crystal & space group & method & mean atomic volume [Å^3/atom] \\
\hline
tetragonal Ba$_4$PbP & P4/mmm, no. 123 & r2SCAN & 43.7 \\
hexagonal ZrAuGa & P6$_3$/mmc, no. 194 & PET-OMAD-S (machine-learned potential) & 17.8 \\